Within transition-state theory on r2SCAN+rVV10, the reaction O-Zr(MeCp)2(OMe)* + NH3 → O-Zr(MeCp)2(NH2)* + MeOH (co-reactant's ligand exchange; following O-H* + Zr(MeCp)2Me(OMe) → O-Zr(MeCp)2(OMe)* + CH4; the grafted Zr is bonded to one O of the surface) on hydroxylated α-cristobalite SiO$_{2}$(101) (single silanols, 4.9 OH/nm²) (simulation box cross-sectional area: 1.63 nm2) (remark: this method missed its lab check on barriers; the products lie above the transition state) is found to have a log10 of the rate constant (s⁻¹) for reaction from the adsorbed state at 300 °C of 7.1 and a log10 of the rate constant (s⁻¹) for reaction from the adsorbed state at 400 °C of 7.9.
Within transition-state theory on HSE06-D3(BJ)//r2SCAN+rVV10, the reaction F* + H* → HF(g) (recombinative desorption) at neighbouring atoms of two dimers in one row (Ge-F and Ge-H) on otherwise H-covered Ge(001)-2×1 (2.56 nm² cell) (remark: r2SCAN+rVV10 missed its lab check on barriers) is found to have a decadic logarithm of the kinetic constant for passing over the barrier, k in s⁻¹, at 300 °C of -3.4, a decadic logarithm of the kinetic constant for passing over the barrier, k in s⁻¹, at 400 °C of -1.0 and a decadic logarithm of the kinetic constant for passing over the barrier, k in s⁻¹, at 500 °C of 0.9.
V migration by the interstitial mechanism in Ni2Si (Pnma) (axes b < a < c) was studied in optB86b-vdW on r2SCAN geometries (remark: not checked against measurements), where its activation energy for migration in the [010] direction equals 1.08 eV, its migration energy for three-dimensional diffusion equals 1.40 eV and its transition-state solution energy of V, highest saddle, vs. elemental bulk V equals 4.38 eV.
The etch step *IrO2 + *O → IrO3(g) (the Ir is an adatom, and takes O from the terrace) on Ir(111) with 8.8×10¹⁴ O/cm² on its terrace (periodic surface cell, 1.02 nm² in area) was studied in r2SCAN+rVV10 (remark: not checked against measurements; a higher saddle may lie on the way; its electronic state is in doubt; the open-shell product is less sure), where its maximum energy climb along the path through desorption, from any state to a later one equals 2.61 eV.
Within HSE06, a molybdenum-for-tin substitution in rutile tin dioxide (No. 136) (charge +1, spin 1/2, about D2h symmetry, nucleus: Mo with 6 O at 1.94 to 1.99 Å, part of the defect and with the most spin) (remark: transition-metal guests' couplings missed their lab check; the orbital term is left out, and may be large) is found to have an isotropic ⁹⁵Mo hyperfine coupling a of 64.4 MHz and an anisotropic ⁹⁵Mo hyperfine constant b (A∥ = a + 2b) of 34.4 MHz.
A Ga atom (bonded to 4 O; 3.47 Å from the defect) at an O vacancy holding two H (charge +2; as one H on metal and a hydroxyl; the missing O was bonded to 1 Ga and 2 Zn; nearest metals Ga at 1.9 Å, Zn at 2.0 Å, Zn at 2.5 Å, Ga at 3.3 Å and Zn at 3.4 Å) in amorphous 1:1:2 indium-gallium-zinc oxide was studied in r²SCAN (remark: not checked against measurements; a learned potential made the glass; without the cell's charged background, about 0.2 eV higher per unit of positive charge; with the core hole its sign may differ), where its initial-state contribution to the Ga 1s binding energy shift from the average over Ga atoms in the defect-free film equals 0.18 eV and its initial-state Ga 1s core-level binding energy shift relative to the same atom in the defect-free structure equals 0.40 eV.
Within r2SCAN with semicore states, a Zn atom (bonded to 4 O at 1.88 to 2.11 Å) in amorphous 2:1:3 indium-gallium-zinc oxide (non-defective cell, melt-quench realization 4) (remark: such values missed their lab check; a learned potential made the glass) is found to have a ⁶⁷Zn NMR quadrupolar coupling parameter C_Q of -29.3 MHz.
Within ωB97X-D3(BJ), the transition state for gas-phase ligand exchange between Co(CH$_{2}$CHCH$_{2}$)(CO)$_{3}$ and Al(C$_{2}$H$_{5}$)$_{3}$ to give Co(C$_{2}$H$_{5}$)(CO)$_{3}$ and Al(CH$_{2}$CHCH$_{2}$)(C$_{2}$H$_{5}$)$_{2}$ (step 2 of the 2-step path with 2S+1 = 1) is found to have a distance between the Al and C atoms that become bonded in the reaction of 2.39 Å and a Mayer bond order of the Al–C bond formed in the reaction of 0.70.
a single S adatom on Os(0001) was studied in RPBE (remark: not checked against measurements), where its E$_{ads}$ (vs. isolated atom, negative = bound) equals -5.275 eV.
Within PBEsol, W diffusion along the Σ7 (21-30)[0001] symmetric tilt grain boundary in hcp Ru (remark: the same calculation in r2SCAN missed its lab check) is found to have an energy of substitutional W relative to the lowest-energy W configuration there of 0.00 eV, a relative energy of the substitutional W–vacancy pair on Ru sites, referenced to the most stable W state there of 1.31 eV and an excess energy of interstitial or interstitialcy W over the most favorable W state there of 1.56 eV.
Within r2SCAN on r2SCAN+rVV10 geometries, a surface O atom (bonded to 2 H and Hf; 0.2 Å above the adsorbate-free surface's top heavy atom) beside intact adsorbed TiI4 on hydroxylated monoclinic HfO2(-111), with 2.3 terminal OH and 2.3 bridging OH per nm² (coverage 0.76 per nm²) (remark: a bond of the surface opens) is found to have an O Bader charge (ground state) of -1.35 e and a Q$_{Bader}$ of O (final state, incl. core-hole charge) of -0.95 e.
2H-MoTe$_{2}$ (P63/mmc) with 6.25% of the Te atoms replaced by S (1.6×10²¹ cm⁻³) (ordered uncharged dopants in a bulk layered crystal, r2SCAN+rVV10-optimized lattice of the undoped material, spin-orbit effects ignored) was studied in HSE06 on r2SCAN+rVV10 geometries (remark: not checked against measurements), where its energy of the K conduction valley above the CBM, undoped host equals 0.175 eV, its undoped-host depth of the valence-band extremum at K below the valence-band edge equals 0.054 eV and its Δ depth of the K valence valley below the valence band edge, doped vs. undoped equals 0.091 eV.
Within PBEsol ΔSCF on r2SCAN+rVV10 geometries, a surface O atom (bonded to H and Si, and to Al of the adsorbate; donating an H bond to O; 0.1 Å above the adsorbate-free surface's top heavy atom) beside intact adsorbed AlMe3 on 4H-SiC(0001), with one OH on each top Si atom (coverage 1.02 per nm²) (remark: its lab check passed, but had no case like this; an idealized termination) is found to have an O 1s binding energy (referenced to the vacuum level of the adsorbate-free surface, calibrated to one measured line) of 537.22 eV.
gaseous IrH(Me-amd)I(CO)2 (Me-amd: N,N'-dimethylacetamidinate) was studied in ωB97X-D3(BJ), where its electric dipole magnitude equals 4.57 D.
A hydroxyl's O at interstitial H (charge +1) in amorphous 1:3:2 indium-gallium-zinc oxide was studied in r2SCAN with half a core hole (remark: such values missed their lab check; a learned potential made the glass; some sites include a lasting rearrangement of the glass), where its mean O K-edge absorption onset over 35 sites (cross-section threshold 0.25 Mb, 1 eV broadening, calibrated to the measured ZnO peak) equals 533.82 eV, its 35-site minimum of the O K-shell photoabsorption threshold E$_{th}$ (0.25 Mb crossing, 1 eV smearing, calibrated to the experimental ZnO peak position) equals 532.66 eV, its max E$_{onset}$ of the O K edge (35 sites, σ$_{abs}$ = 0.25 Mb, broadening 1 eV, aligned to exp. ZnO peak) equals 534.72 eV, its 1σ dispersion in the onset position of the oxygen K absorption edge over 35 sites equals 0.49 eV, its mean O K-edge absorption onset over the 3 sites bonded to 2 Ga (cross-section threshold 0.25 Mb, 1 eV broadening, calibrated to the measured ZnO peak) equals 534.28 eV and its O K-edge absorption onset averaged over the 5 sites bonded to 1 Ga and 1 Zn (0.25 Mb threshold, 1 eV broadening, calibrated to the measured ZnO peak) equals 534.25 eV.
a short-circuited Pt(111)/wurtzite AlN(0001)/Pt(111) capacitor (8 cation planes thick, fcc Pt strained to fit the film, single domain, with 1/3 F added for each outermost cation at its top interface) was studied in LDA on r2SCAN+rVV10 geometries (remark: not checked against measurements; an electrode reconstructed; an interface reacted), where its change in mean electron barrier of both interfaces on polarization reversal (P$_{up}$ − P$_{down}$) equals -0.11 eV and its [E(P↑) − E(P↓)]/A equals -0.32 J/m2.
Within LAK ΔSCF on r2SCAN geometries, a Ti atom (bonded to 5 N at 2.00 to 2.16 Å and 1 F at 2.17 Å; bonded to the added F; in the electrode's outer plane) at F on O's site (2.0 Å into the amorphous HfO2 from the electrode's outer plane) in a stack of TiN(001)/a-HfO$_{2}$/TiN(001) stack (remark: atoms' shifts narrowly missed their lab check; one small model of the interface; the stack has a lower, rebuilt form) is found to have a Ti 2p chemical shift relative to the same atom in the absence of the defect of -0.21 eV.
The reaction Al-O + CH3OH → Al-OCH3 + H-O of one molecule with one Al-O bond in vitreous LaAlO$_{3}$ (attack on Al in one AlO4 unit, breaking a representative 1.81 Å bond to O with 2 Al and 2 La neighbors at 94°, 97° and 158° to that bond) was studied in r2SCAN+rVV10 (remark: a learned potential made the glass; other bonds change too; the attacked bond doesn't fully break), where its ΔE$_{ZPE}$ for the reaction (starting from the free gas and the empty glass) equals 0.13 eV.
Within optB86b-vdW on r2SCAN geometries, Pt migration by the vacancy mechanism in Re (P63/mmc) (on Re's site, paired with a vacancy of Re) (remark: not checked against measurements) is found to have a migration energy for three-dimensional diffusion of 2.15 eV, a highest transition-state energy among the impurity hops, referenced to the ground-state impurity–vacancy complex of 2.15 eV and a vacancy–solute binding energy, positive for attraction of 0.12 eV.
Within PBEsol, the band of the symmetric Mo-O stretch of O bonded to two Al and Mo (mixed with the skeletal bend at Al bonded to six O; bend of OH bonded to two Al; one mode per cell) at the reacting site before the step O-H* + (O)2MoF4* → (O)3MoF3* + HF (earlier: MoF6 binds at O-H and loses F as HF, then the grafted group loses F as HF to another O-H) on hydroxyl-covered (0001) face of alpha-Al$_{2}$O$_{3}$ with 15.3 bridged OH groups/nm² (computational cell 1.4 nm² in area) (remark: such values missed their lab check in r2SCAN+rVV10) is found to have a harmonic frequency ω of 801 1/cm.
One Kr atom in vitreous Ga$_{2}$O$_{3}$ (at one cell's bottleneck, in a ring of 6 Ga and 6 O atoms, centred 1.23 Å from the nearest atom of the undisturbed glass, closest contact Kr to O 2.53 Å) was studied in r2SCAN+rVV10 (remark: not checked against measurements; a learned potential made the glass; bonds of the glass change; a lower path may be missing), where its E$_{TS}$ − E$_{gas}$ for permeation (TS: highest point of the easiest path through the glass, gas: free-gas reference state) equals 5.53 eV, its diffusion barrier (highest point on the lowest-barrier path through the glass, relative to the lowest-energy site) equals 4.05 eV and its ZPE correction to the activation energy of permeation equals 0.02 eV.
An O atom (bonded to 3 In and 1 Zn; 3.97 Å from the defect) at interstitial H (charge -1; as H on metal; nearest metals In at 1.9 Å, In at 1.9 Å, In at 2.5 Å, In at 3.1 Å and In at 3.4 Å) in amorphous In-Zn oxide (In:Zn = 2:1) was studied in r²SCAN (remark: not checked against measurements; a learned potential made the glass; the structure isn't a minimum in HSE06; usually not the lowest form at this charge; includes a lasting rearrangement of the glass; without the cell's charged background, about 0.2 eV higher per unit of positive charge; with the core hole its sign may differ), where its initial-state contribution to the O 1s binding energy shift from the average over O atoms in the defect-free film equals -0.33 eV and its initial-state O 1s core-level binding energy shift relative to the same atom in the defect-free structure equals 0.05 eV.
Within HSE06//r2SCAN+rVV10, bare ZrO$_{2}$(001) (monoclinic, rearranged, 0.9 HCl adsorbed per nm²) (periodic surface cell, 1.07 nm² in area) is found to have a highest occupied energy level in the top half of the slab with respect to vacuum of -8.52 eV and a lowest unoccupied eigenvalue of the upper half of the slab, aligned to the vacuum level of -2.86 eV.
perovskite CaTiO$_{3}$ with 1 La and 1 Li both substituting for Ca per 8 formula units (most stable configuration found, stress-free, Pm symmetry, pseudocubic setting (a ≤ b ≤ c)) was studied in PBEsol on r2SCAN+rVV10 geometries (remark: not checked against measurements), where its average BEC of Li along a equals 1.12 e, its bb component of the Born effective charge tensor averaged over Li sites equals 1.28 e, its mean Li Born charge Z* parallel to the c axis equals 1.08 e, its average BEC of Ti along a equals 6.80 e, its bb component of the Born effective charge tensor averaged over Ti sites equals 6.71 e and its mean Ti Born charge Z* parallel to the c axis equals 6.31 e.
Within ωB97X-D3(BJ), the reactant complex of the gas-phase oxidative addition Ru(tmm)(CO)2 + SiHCl3 → RuH(SiCl3)(tmm)(CO)2 (singlet; tmm: trimethylenemethane) is found to have a S$_{rel}$ (298 K, 1 bar, separated reactants as zero) of -167.4 J/(mol K), a Ru–Cl bond length (additional bond between the reactants) of 2.52 Å, a MBO of the extra Ru–Cl bond between the two reactants of 0.34 and a Hirshfeld partial charge summed over the first reactant's atoms of -0.13 e.
a single Sb atom adsorbed on Cu(110) was studied in transition-state theory on r2SCAN+rVV10 (remark: this method missed its lab check on barriers; the prefactor is assumed, and may be tenfold off), where its k$_{ex}$ per path, adatom ↔ surface atom (T = 25 °C) equals 950 s⁻¹, its k$_{ex}$ per path, adatom ↔ surface atom (T = 100 °C) equals 69000 s⁻¹, its k$_{ex}$ per path, adatom ↔ surface atom (T = 250 °C) equals 9.3e+06 s⁻¹ and its k$_{ex}$ per path, adatom ↔ surface atom (T = 400 °C) equals 1.4e+08 s⁻¹.
Within r²SCAN, interstitial C near the Si$_{4}$O$_{5}$N$_{2}$/Si(001) interface (0.7 Å into the Si from interface 2, bonded to 1 H + 3 Si at charge +2, bonded to 3 Si at charge -2, Fermi level at the VBM of Si, against graphite) (remark: one site in one model; not checked against measurements) is found to have a formation energy (q = 0) of 1.97 eV.
A surface Si atom (bonded to 3 N, and to O of the adsorbate; 0.3 Å below the adsorbate-free surface's top heavy atom; one of 3 alike) beside intact adsorbed W(CO)6 on pristine β-Si$_{3}$N$_{4}$(0001) (adsorbed at an areal density of 0.67/nm²) was studied in PBEsol ΔSCF on r2SCAN+rVV10 geometries (remark: its lab check passed, but had no case like this; the surface is metastable, as it has a lower form), where its Si 2p3/2 binding energy (referenced to the vacuum level of the adsorbate-free surface, calibrated to one measured line) equals 107.34 eV and its ΔBE(Si 2p3/2) vs. the substrate peak equals 0.61 eV.
a parallel bilayer of H-WTe2 on HfS2 midway between AbC AbA and AbC BcB stacking (stacking listed bottom to top, anions in uppercase, layers strained to a common in-plane lattice constant) was studied in r2SCAN+rVV10 (remark: not checked against measurements; rough, as the gap is nearly or fully closed), where its energy relative to AbC AbA stacking equals 16.98 meV per unit cell, its interlayer spacing d (between the facing atomic planes) equals 3.418 Å and its electrostatic potential difference (vacuum above minus vacuum below) equals 276.7 mV.
Within LAK on r2SCAN geometries, an O atom (bonded to 4 Zn at 1.97 to 2.03 Å) in amorphous In-Zn-O with In:Zn = 1:5 (non-defective cell, melt-quench realization 3) (remark: such values missed their lab check; a learned potential made the glass) is found to have a nuclear quadrupole coupling constant C_Q of ¹⁷O of -2.19 MHz.
Within r2SCAN+rVV10, polar orthorhombic (space group No. 29) HfO$_{2}$ co-substituted with La (3.12% of cation sites) and Y (3.12% of cation sites) plus compensating O-site vacancies (1.56% of O sites) (zero stress, one Hf$_{30}$LaYO$_{63}$ special quasirandom structure (SQS)) is found to have a mean net Bader charge of La of 2.12 e, a mean net Bader charge of Hf of 2.73 e, a mean net Bader charge of Y of 2.25 e and a mean net Bader charge of O of -1.37 e.
An H on metal at an O vacancy holding one H (charge -1; with two electrons trapped on metals) in amorphous In-Ga-Zn oxide (In:Ga:Zn = 3:1:2) was studied in LAK on r2SCAN geometries (remark: such values missed their lab check, which had only other elements; a learned potential made the glass; most sites may ionize in a larger cell; some sites aren't minima in HSE06; some sites include a lasting rearrangement of the glass; most sites are probably less stable than at charge +1), where its magnitude of the ²H NQCC C_Q, 22-site average equals 0.059 MHz, its smallest absolute ²H quadrupole coupling constant C_Q among 22 sites equals 0.038 MHz, its magnitude of the ²H NQCC C_Q, highest of 22 sites equals 0.091 MHz, its ²H NQCC (C_Q) magnitude scatter (1σ, N = 22 sites) equals 0.016 MHz, its ⟨abs(C_Q)⟩ of ²H over 5 sites bonded to 2 In equals 0.055 MHz and its average of abs(C_Q) for hydrogen-2 over the 6 sites where it is bound to 1 In and 1 Zn equals 0.062 MHz.